Simulation summary

Q: What does DFT-r2SCAN give for quadruple perovskite SrCu3Ru4O12?
A: The spectral bandwidth of optical hyperbolicity is 0.00 eV, the metric chroma (C*) is 4, the L* value is 58, the CIELAB red–green component is 2, the b* component in CIE L*a*b* color space is 3 and the minimum plasma frequency over polarization directions is 2.28 eV.

Task: estimate the r2SCAN+rVV10 result for the copper tin antimonide CuSn2Sb3 (R3m).
Answer: spectral bandwidth of optical hyperbolicity 0.00 eV, metric chroma (C*) 2, L* value 95, CIELAB red–green component 0.00, b* component in CIE L*a*b* color space 2 and minimum plasma frequency over polarization directions 7.19 eV

Q: What does DFT-r2SCAN give for ZrNbSn (I4/mmm)?
A: The spectral bandwidth of optical hyperbolicity is 0.00 eV, the metric chroma (C*) is 4, the L* value is 78.2, the CIELAB red–green component is 2, the b* component in CIE L*a*b* color space is 4 and the minimum plasma frequency over polarization directions is 3.38 eV.

Q: What does r2SCAN+rVV10 give for Ni3TeSe (P21/m)?
A: The spectral bandwidth of optical hyperbolicity is 0.00 eV, the metric chroma (C*) is 14, the L* value is 77, the CIELAB red–green component is 5, the b* component in CIE L*a*b* color space is 13 and the minimum plasma frequency over polarization directions is 2.41 eV.